Compound; System; Functional; Remark; Ea(from adsorbed state, 250 °C) in the Arrhenius rate law [eV]; log10(k/s⁻¹) from the adsorbed state at 250 °C; log10(k_−1/s⁻¹) for the reverse step at 250 °C; log10 of the reaction probability per impingement at T = 250 °C
a-SiO₂ (4.1 OH/nm²); "reaction [CHO2]* + HfCp(NMe2)3 → NMe2* + [CHO2]Hf(C5H5)(NMe2)2 (HfCp(NMe2)3 = (cyclopentadienyl)tris(dimethylamido)hafnium) at a full inhibitor layer of HCOOH (bound by HCOOH + OH* → CHO2* + H2O; 4.1 per nm²), 1.45 nm² supercell, gas pressure 10 Pa"; transition-state theory on HSE06-D3(BJ)//r²SCAN+rVV10; "not checked against measurements; one patch of a glass that a learned potential made; the slab has a lower form; with estimated vibrations"; 1.71; -7.1; 2.1; -20.7
amorphous Si₃N₄ with 4.3 NH₂ and 4.3 NH per 100 Å² of surface; "reaction [C5HF6O2]* + Mo(CO)6 → [C5HF6O2]Mo(CO)5* + CO at a full inhibitor layer of hexafluoroacetylacetone (enol) (bound by Hhfac + NH2* → C5HO2F6* + NH3; 1.7 per nm²), 1.16 nm² supercell, gas pressure 10 Pa"; transition-state theory on rev-vdW-DF2//r²SCAN+rVV10; "not checked against measurements; its edge-sharing tetrahedra may be unusually reactive; one patch of a glass that a learned potential made; the slab has a lower form; with estimated vibrations"; 1.67; -3.8; 7.2; -17.9